[TASK] half-Heusler LiCdP: calculated TASK band gap indirectness (E_dir − E_g) = 0.00 eV
[TASK] Sr3(SeO3)2Cl2 in C2: calculated TASK band gap indirectness (E_dir − E_g) = 0.00 eV
[TASK] LiMoO2(PO4) in P1: calculated TASK band gap indirectness (E_dir − E_g) = 0.01 eV
[TASK] AgCdVO4 in P-421m: calculated TASK band gap indirectness (E_dir − E_g) = 0.12 eV
[TASK] Ra2SrBr6 in P-6: calculated TASK band gap indirectness (E_dir − E_g) = 0.00 eV
[TASK] Ag3Ir(CN)6 in P-31m: calculated TASK band gap indirectness (E_dir − E_g) = 0.13 eV
[TASK] CuSiSe2Br in Pmn21: calculated TASK band gap indirectness (E_dir − E_g) = 0.00 eV
[TASK] defect chalcopyrite CdGa2Se4 in I-4: calculated TASK band gap indirectness (E_dir − E_g) = 0.00 eV
[TASK] Li2CN2 in R-3m: calculated TASK band gap indirectness (E_dir − E_g) = 0.92 eV
[TASK] AgGaGeSe4 in I-4: calculated TASK band gap indirectness (E_dir − E_g) = 0.11 eV
[TASK] Li2CaSnS4 in I-42m: calculated TASK band gap indirectness (E_dir − E_g) = 0.00 eV
[TASK] MgSe2 in Pnnm: calculated TASK band gap indirectness (E_dir − E_g) = 0.04 eV
[TASK] AgAl5S8 in F-43m: calculated TASK band gap indirectness (E_dir − E_g) = 0.00 eV
[TASK] CaCrO4 in I41/amd: calculated TASK band gap indirectness (E_dir − E_g) = 0.00 eV
[TASK] Ag2HgBr4 in I-4: calculated TASK band gap indirectness (E_dir − E_g) = 0.00 eV
[TASK] SrAg2Br4 in I422: calculated TASK band gap indirectness (E_dir − E_g) = 0.30 eV
[TASK] LiCd2Br2Cl3 in P3m1: calculated TASK band gap indirectness (E_dir − E_g) = 0.13 eV
[TASK] SrPH in R3m: calculated TASK band gap indirectness (E_dir − E_g) = 0.91 eV
[TASK] AgGaGeS4 in I-4: calculated TASK band gap indirectness (E_dir − E_g) = 0.15 eV
[TASK] LiCd2Cl5 in P3m1: calculated TASK band gap indirectness (E_dir − E_g) = 0.16 eV
[TASK] WPO4N in Pmc21: calculated TASK band gap indirectness (E_dir − E_g) = 0.06 eV
[TASK] Rb2CaSnF6 in R-3: calculated TASK band gap indirectness (E_dir − E_g) = 0.00 eV
[TASK] LiCd2BrCl4 in P-3m1: calculated TASK band gap indirectness (E_dir − E_g) = 0.00 eV
[TASK] Zn2NCl in Pna21: calculated TASK band gap indirectness (E_dir − E_g) = 0.00 eV